First-principles data

Ir(111) with one fcc-bound O atom per four top-layer Ir atoms (2×2 periodicity), N atom (in C6H19N3Si; bonded to 2 C and Si) of reacted SiH(NMe2)3 (rearranged), coverage = 0.98/nm2; r2SCAN ΔSCF on r2SCAN+rVV10 geometries (remark: its lab check passed, but had no case like this; other products may be lower; the hole is probably overscreened in this small cell); N 1s XPS peak position on a Fermi-referenced binding-energy scale calibrated with one measured line: 399.39 eV
a single Rh adatom at a B step (with a triangular microfacet), with Ge in every second site of its edge, of Rh(111); RPBE (remark: the same calculation in r2SCAN+rVV10 missed its lab check on barriers; the adatom is metastable, as it's lower once it enters or rearranges the surface; the added element's arrangement is assumed); upper-terrace surface diffusion activation energy, hop mechanism: 0.172 eV; barrier to adatom hopping along the ascending step edge, on the lower terrace side: 0.692 eV; energy barrier for an adatom at the upper step edge to hop down to the lower terrace: 0.445 eV; ΔEES for the hopping mechanism, ETS(descent) − ETS(terrace): 0.086 eV; activation energy for step descent via the exchange mechanism, starting at the upper edge: 0.084 eV; saddle-point energy for step descent by exchange relative to the terrace-diffusion saddle point: -0.276 eV
non-crystalline InGaZnO4, Zn atom (neighbours O at 1.92, 1.94, 2.01 and 2.04 Å; nearest metal Ga at 3.24 Å; 2.35 Å from the defect) at an O vacancy (charge +2; the missing O was bonded to 1 In, 1 Ga and 2 Zn; nearest metals Zn at 2.2 Å, Zn at 2.4 Å, In at 2.4 Å, Ga at 3.0 Å and In at 3.6 Å); LAK on r2SCAN geometries (remark: such values missed their lab check; a learned potential made the glass; includes a lasting rearrangement of the glass); ⁶⁷Zn quadrupole coupling constant (C_Q): 31.5 MHz; EFG tensor asymmetry: 0.27
near-interface V_N, Si3N4 on the polar faces of GaN, 3.9 Å into the GaN from interface 1, the Ga face, (0001), of GaN against Si3N4, total charge +2, reaction: H in the N vacancy → the vacancy + H on a nearby anion; HISS (remark: one path at one site in one model; a higher saddle may be missing; the products have a lower arrangement; not checked against measurements); energy of the transition state relative to the final state: 1.26 eV
bare NiSi(010), in the setting Pnma, whose b is the shortest axis, Cl atom (bonded to B) of intact adsorbed BCl3, coverage 0.89 per nm²; r2SCAN ΔSCF on r2SCAN+rVV10 geometries (remark: its lab check passed, but had no case like this; the thin slab distorts; the surface is metastable, as it has a lower form; at best metastable, as a reacted form is lower); Cl 2p3/2 XPS peak position on a Fermi-referenced binding-energy scale calibrated with one measured line: 199.25 eV
amorphous SiO2 with 4.1 OH groups/nm², N atom (in C12H34N4Zr; bonded to H, 2 C and Zr) of reacted Zr(NEtMe)4 (turned into C12H34N4Zr (with H2 from the slab, on O)), coverage = 0.69/nm2; HSE06 ΔSCF on r2SCAN+rVV10 geometries (remark: not checked against measurements; one small patch, and a learned potential made the glass; the surface is metastable, as it has a lower form; other products may be lower); N 1s binding energy minus that of N bonded to 2 C and Zr in gas-phase Zr(NEtMe)4: 3.48 eV
amorphous Ga-Zn oxide (Ga:Zn = 2:1), Ga atom (bonded to 5 O; to 4 O without the defect; 2.51 Å from the defect) at interstitial H (charge -1; as a hydroxyl; nearest metals Ga at 2.4 Å, Ga at 2.4 Å, Ga at 2.5 Å, Ga at 2.5 Å and Ga at 2.6 Å); LAK on r2SCAN geometries (remark: such values missed their lab check; a learned potential made the glass; metals trap two of the electrons, and in HSE06 such forms are almost never as stable as charge +1); nuclear quadrupole coupling constant C_Q of ⁷¹Ga: 27.5 MHz
p(2×2) asymmetric-dimer phase of bare Si(100), band of the antisymmetric C-H stretch of CH3 bonded to Si (6 modes per cell) at the reacting site after the step SiMe3(NMe2) → SiMe3* + NMe2*, cell covering 1.2 square nanometres; r2SCAN+rVV10 (remark: the product may have lower forms); intensity-weighted average harmonic wavenumber: 3087 cm-1; Morse-corrected vibrational frequency: 2957 cm-1; harmonic frequency ω of the deuterated analog (D for H): 2283 cm-1
pair of neutral Ca and Cu atoms in vacuum, lowest electronic state found, unrestricted calculation; scalar-relativistic r2SCAN; net unpaired electron count at an internuclear distance of 0.5 Å: 3; net unpaired electron count at an internuclear distance of 0.6 Å: 1; net unpaired electron count at an internuclear distance of 0.7 Å: 1; net unpaired electron count at an internuclear distance of 0.8 Å: 1; net unpaired electron count at an internuclear distance of 0.9 Å: 1; net unpaired electron count at an internuclear distance of 1 Å: 1
non-crystalline In-Ga oxide of metal composition In:Ga = 1:2, Ga atom (neighbours O at 1.79, 1.88 and 1.89 Å; nearest metal Ga at 2.73 Å; 2.04 Å from the defect) with the most spin in its sphere at an O vacancy (charge +1; the missing O was bonded to 3 Ga; nearest metals Ga at 1.8 Å, Ga at 2.0 Å, Ga at 2.2 Å, In at 3.3 Å and Ga at 3.4 Å); r2SCAN (remark: a learned potential made the glass; this form is never the stable one in HSE06); atomic s spin population ρs in the PAW sphere: 0.083 electrons; on-site p spin magnetisation within the PAW radius: 0.098 electrons; d-orbital spin population in the atom's PAW sphere: 0.007 electrons
amorphous mixed oxide of indium, gallium and zinc in the atomic proportions 3:2:1, O vacancy holding one H (charge 0; with one electron trapped on metals); HSE06 on r2SCAN geometries (remark: not checked against measurements; a learned potential made the glass; such forms are almost never the stable ones; most sites may ionize in a larger cell); total In, Ga and H hyperfine broadening of the ESR signal (1σ), average of 7 sites: 292.5 mT; lowest root-mean-square width of the overall ESR hyperfine envelope from In, Ga and H nuclei among 7 sites: 68.2 mT; total In, Ga and H hyperfine broadening of the ESR signal (1σ), highest of 7 sites: 549.5 mT; 1σ spread over 7 sites in the rms width of the full EPR spectrum due to In, Ga and H hyperfine splittings: 189.3 mT
aluminum in Fm-3m, S solute substituting for Al at the edge dislocation with Burgers vector 1/2⟨110⟩, 1/2⟨110⟩(111) slip system, dislocation line along ⟨112⟩, one defect every 9.8 Å along the dislocation; PBEsol; S nearest-neighbour distance at the dislocation core: 2.39 Å; Löwdin atomic charge of S at the dislocation core: -0.13 e; core-centre distance of the minimum-energy site: 1.5 Å; percentage excess in Voronoi volume at its preferred site in the pristine core: 7.4 %
cubic Y2O3 in Ia-3, interstitial Cu; HSE06 (remark: a lower state may be missing; the carriers may be the host's own; less sure for a partly filled d or f shell; a charge may not be stable; the host's gap may be too narrow; this method missed its lab check); E(3+/2+) - E_VBM: 0.29 eV; E_CBM - E(3+/2+): 5.37 eV
gas-phase electron-impact dissociative ionization e + TaF5(PH3) → TaF4(PH3)⁺ + F + 2e; r2SCAN-D4//ωB97X-D3(BJ) (remark: not checked against measurements); thermochemical onset at 0 K: 12.77 eV
As_2O≡Ga• centre near the interface of Al2O3 on Ga-terminated GaAs(001), 0.8 Å into the GaAs from interface 1, the upper cation-terminated (001) face of GaAs against Al2O3, total charge 0, reaction: Ga• + H2O → Ga-OH + H; LC-ωPBE (remark: one path at one site in one model; the released atom ends up bonded, not free; an end point may not be fully relaxed; more than one step, with one saddle converged; the products have a lower arrangement; not checked against measurements); energy of the transition state relative to the final state: 0.37 eV
gaseous WO(NMe2)2, name: bis(dimethylamido)oxotungsten; binary-encounter-Bethe (BEB) theory on Hartree-Fock orbitals with an ωB97M-V threshold (remark: not checked against measurements; Hartree-Fock's electronic state may differ from DFT's); maximum total electron ionization cross section σ_max: 21.5 Å²; E(σ_max) for electron-impact ionization: 76 eV
gaseous n-C3F7OCF=CF2⁻, doublet, anion of: perfluoro(propyl vinyl ether); ωB97X-D3(BJ); highest Hirshfeld-partitioned spin population at a single F center: 0.07; lowest Hirshfeld atomic spin density among the C atoms: 0.00; highest Hirshfeld-partitioned spin population at a single C center: 0.49; Hirshfeld spin on O: 0.03
formation of cyclo[C(CH2CH3)CH2CHCHCHCH]* and H* from cyclo[C(CH2CH3)CH2CH2CHCHCH]* on the Mo(321) facet; rev-vdW-DF2; r(C···H) of the scissile bond in the transition structure: 1.48 Å; magnitude of the imaginary frequency at the transition state in the rigid-slab approximation: 930 cm-1; net atomic Bader charges summed over the adsorbate in the transition state: -1.05 e; E_ZPE(TS) − E_ZPE(IS): -0.14 eV
gas-phase reaction PH2(SiH3) → PH2 + SiH3; CCSD(T)//PBE0-D3(BJ); ΔH_diss(298 K) of the bond: 293.1 kJ mol⁻¹
gaseous SnMe3(OAc)⁺, doublet, cation of: (acetato)trimethyltin; ωB97X-D3(BJ); E_ZPE: 4.314 eV
encounter complex for gas-phase conversion of TaCl5 and SiH(CH3)3 into TaHCl4 and SiCl(CH3)3 by ligand exchange, singlet state; ωB97X-D3(BJ); S − ΣS(free reactants) at 298 K, 1 bar: -151.3 J/(mol K); d(Ta–Si) of the additional bond between the reactants: 3.44 Å; Mayer bond order for the additional inter-reactant Ta-Si bond: 0.12; sum of Hirshfeld charges on the atoms of the first reactant: -0.15 e
ordered InAs0.25P0.75 in P-43m, magnesium in an interstitial position (Mg_i), atomically ordered alloy, growth limit most favourable to defect formation, magnesium chemical potential of -0.88 eV measured from the element; r2SCAN+rVV10 with HSE06 band edges + a hydrogenic model with r2SCAN's band mass (remark: a lower state may be missing; not checked against measurements); formation energy E_f of the defect with charge +1 for a Fermi level at the top of the valence band: 0.81 eV; formation energy E_f of the defect with charge 0 for a Fermi level at the top of the valence band: 1.95 eV
α-Al2O3 (0001) (hydroxylated, bridging OH: 15.3 nm⁻²), F atom (bonded to Ta; accepting an H bond from O; one of 5 alike) of intact adsorbed TaF5, coverage = 0.73/nm2; HSE06 ΔSCF on r2SCAN+rVV10 geometries (remark: its lab check passed, but had no case like this; a bond of the surface opens); F 1s core-level binding energy (CLBE, from the surface's pre-adsorption vacuum level, aligned to one measured peak): 690.19 eV
hydroxylated (-111) face of monoclinic-phase HfO2 with singly coordinated OH at 2.3 nm⁻² and bridging OH at 2.3 nm⁻², band of the Mo-Cl stretch of Cl bonded to Mo (mixed with the skeletal bend at Hf bonded to seven O; 2 modes per cell) at the reacting site after the step O-H* + MoO2Cl2 → O-MoO2Cl* + HCl, cell covering 1.3 square nanometres; r2SCAN+rVV10 (remark: the product may have lower forms); mean bond length ⟨r⟩ of the stretching bonds: 2.270 Å; Cartesian force constant of the bonded pair projected onto the bond axis: 13.7 eV/Å²
gaseous Zr(SH)4; PBE0-D3(BJ); Zr-S bond length (central atom to ligand): 2.423 Å; q_IAO of the central Zr: 1.08 e; Bader partial charge on the Zr centre: 2.14 e
Ru(0001), with a quarter layer of O in hcp hollows (2×2), surface Ru atom (bonded to O and 9 Ru, and to O of the adsorbate; 1.1 Å below the adsorbate-free surface's top heavy atom; one of 2 alike) beside intact adsorbed butanal, coverage 0.99 per nm²; r2SCAN+rVV10; Ru-O bond distance: 2.04 Å; shortest Ru–Ru bond length: 2.52 Å; longest Ru-Ru bond distance: 2.87 Å; ruthenium–oxygen bond distance to the adsorbate: 2.13 Å
reaction cyclo[C(CH2CH3)CH2CH2CHCH]* → EtCpH* + H* on Si-terminated IrSi(011) (axes b < a < c), EtCpH: 1-ethylcyclopentadiene; rev-vdW-DF2 (remark: this method missed its lab check); activation barrier relative to the adsorbed reactant: 1.09 eV
gaseous W(PF3), name: (trifluorophosphine)tungsten; r2SCAN-D4//ωB97X-D3(BJ) (remark: a ground state's spin is unsure); E_elec(S=3) − E_elec(S=2): 0.05 eV
the reaction AlH(hfac)* → AlH* + hfac* on Al-terminated θ-CuAl2(001), hfac: hexafluoroacetylacetonate; harmonic transition-state theory on r2SCAN+rVV10//rev-vdW-DF2 (remark: the same calculation in rev-vdW-DF2 missed its lab check on barriers; the barrier may be too low, as DFT didn't follow the whole path; DFT didn't follow the whole path); lg(k_fwd/s⁻¹) at 200 °C: -1.3; lg(k_fwd/s⁻¹) at 300 °C: 1.3; lg(k_fwd/s⁻¹) at 400 °C: 3.2
Ag in place of one W atom 5.1 Å below the Si-terminated tetragonal WSi2(112) surface; rev-vdW-DF2 (remark: this method missed its lab check on pure metals); substitutional energy of Ag at the W site (μ_Ag and μ_W from the pure solids): 3.11 eV
monoclinic zirconia, tellurium replacing oxygen (Te_O), O site with Zr coordination number 4 and average bond distance 2.21 Å, supercell moment 0 μB for charge +4, 1 μB for charge +3; HISS (remark: it has rearranged away from the named sites; one charge is never the lowest (negative U); an unsure charge correction; such barriers missed their lab check, and real ones can be far lower); classical activation energy for electron capture at charge +4, from the CC diagram: 0.38 eV; Marcus activation energy for electron capture by the defect in charge state +4: 0.14 eV
HfZrO4 in P21, B on Zr's site, an ordered alloy; DD-RSH-CAM (remark: a further charge may be stable; this method missed its lab check); highest stable defect charge state: 3 e; minimum stable charge state: -1 e